Formula  Symmetry  Case  Functional  Result
B3N2P  Imm2  -  MACE-MPA-0 (machine-learned potential)  Debye temperature ΘD from the average sound velocity 970.9 K
CsZn4BiAs2  P4/mmm  +2% uniaxial strain along [001]  DFT (r2SCAN)  average DOS within approximately ±0.2 eV of the Fermi level 0.079 states/eV per atom; strain energy 1.375 meV per atom; uniaxial normal stress (compression negative) 0.817 GPa